compound; space group; system; functional; remark; result
tetragonal BaLa₂Zn₃; P4/mmm; neutral antisite Zn on the La sublattice, supercell of 24 atoms; WC; -; D(E) averaged from about 0.4 eV below to about 0.4 eV above EF 0.914 states/eV per atom
monoclinic Cu₆LaPd₆; C2/m; neutral missing Pd atom (site 1 of 3), supercell of 26 atoms; PBEsol; -; D(E) averaged from about 0.4 eV below to about 0.4 eV above EF 0.355 states/eV per atom
MgLaCoAl2; P4/mmm; -; r2SCAN+rVV10; doubtful: the average over energy may be far from the value at the Fermi level itself, and can even change the other way; D(E) averaged from about 0.4 eV below to about 0.4 eV above EF 0.374 states/eV per atom
trigonal Ge₄Ir; P3₁21; -; HSE06; -; D(E) averaged from about 0.4 eV below to about 0.4 eV above EF 0.179 states/eV per atom
orthorhombic Ag₆Al₄CuNi₅; Fmm2; -; HSE06; -; "D(E) averaged from about 0.4 eV below to about 0.4 eV above EF 0.325 states/eV per atom; formation energy referenced to the Pmm2 phases of Cu₃Ag₃Al₂ and Ni₃Ag₃Al₂ -8.256 meV atom⁻¹"
orthorhombic LaNi₄Pd; Cmmm; neutral missing Ni atom (11-fold site), supercell of 36 atoms; PBEsol; -; "D(E) averaged from about 0.4 eV below to about 0.4 eV above EF 1.226 states/eV per atom; spin polarization near the Fermi level -19.66 %; total magnetization of the cell 4.928 Bohr magnetons; maximum local spin moment 0.265 Bohr magnetons"
cubic MgNiRhZr; F4̄3m; neutral antisite Rh on the Zr sublattice, supercell of 32 atoms; PBEsol; -; D(E) averaged from about 0.4 eV below to about 0.4 eV above EF 0.681 states/eV per atom
tetragonal LaScZn₂; P4/mmm; neutral interstitial Zn, supercell of 32 atoms; PBEsol; -; D(E) averaged from about 0.4 eV below to about 0.4 eV above EF 0.808 states/eV per atom
Ir7In; Fm-3m; neutral Ir vacancy (next to 12 Ir), 32-atom cell; r2SCAN; -; D(E) averaged from about 0.4 eV below to about 0.4 eV above EF 0.739 states/eV per atom
tetragonal GeRu₃SiW; I4/mmm; -; rev-vdW-DF2; -; D(E) averaged from about 0.4 eV below to about 0.4 eV above EF 0.473 states/eV per atom
trigonal SSe₇Ta₂Zr₂; P3̄m1; pair arrangement: intermediate; HSE06+D3(BJ); -; D(E) averaged from about 0.4 eV below to about 0.4 eV above EF 0.296 states/eV per atom
Pt5SSe9; P3m1; neutral Se vacancy (site 1 of 9), 45-atom cell; r2SCAN+D3(BJ); -; D(E) averaged from about 0.4 eV below to about 0.4 eV above EF 0.228 states/eV per atom
L12 TaRh3; Pm-3m; Re substituting for Ta, 1 in 8; r2SCAN+SOC; -; D(E) averaged from about 0.4 eV below to about 0.4 eV above EF 0.582 states/eV per atom
trigonal BaCu₂Ge₂Y; P3̄m1; Ba-site La, site fraction 1/4; SG4; -; D(E) averaged from about 0.4 eV below to about 0.4 eV above EF 0.425 states/eV per atom
monoclinic Ag₂FeO₄Zn; P2/m; -; PBEsol; -; "D(E) averaged from about 0.4 eV below to about 0.4 eV above EF 0.363 states/eV per atom; spin polarization near the Fermi level -80.33 %; maximum local spin moment 1.572 Bohr magnetons"
tetragonal GeHf₂; I4/mcm; Ge-site Bi, site fraction 1/8; vdW-DF3-opt1; -; D(E) averaged from about 0.4 eV below to about 0.4 eV above EF 0.430 states/eV per atom
orthorhombic C₂HfTa₂; Immm; neutral missing Ta atom, supercell of 35 atoms; HSE03; -; D(E) averaged from about 0.4 eV below to about 0.4 eV above EF 0.293 states/eV per atom
La8Ge3AsTe4; R-3m; Se substituting for Te (site 2 of 2), 1 in 8; HSE06; -; D(E) averaged from about 0.4 eV below to about 0.4 eV above EF 0.200 states/eV per atom
trigonal Hf₃SSe₃Te₂; P3m1; neutral missing S atom, supercell of 36 atoms; MS-PBEl; -; D(E) averaged from about 0.4 eV below to about 0.4 eV above EF 0.307 states/eV per atom
Zr5AlSn3; P63/mcm; B substituting for Al, 1 in 4; HSE06; -; D(E) averaged from about 0.4 eV below to about 0.4 eV above EF 0.525 states/eV per atom
Ge3Sb2Se3Te3; Cm; -; LDA; -; D(E) averaged from about 0.4 eV below to about 0.4 eV above EF 0.237 states/eV per atom
orthorhombic Ni₃Ti₂; Cmcm; -; r2SCAN; -; D(E) averaged from about 0.4 eV below to about 0.4 eV above EF 0.710 states/eV per atom
rhombohedral Al₆Ni; R3̄; -; HSE06; -; D(E) averaged from about 0.4 eV below to about 0.4 eV above EF 0.295 states/eV per atom
monoclinic IrLa₈Pt₂Ru; P2/m; neutral missing Pt atom, supercell of 24 atoms; SOGGA; -; D(E) averaged from about 0.4 eV below to about 0.4 eV above EF 1.149 states/eV per atom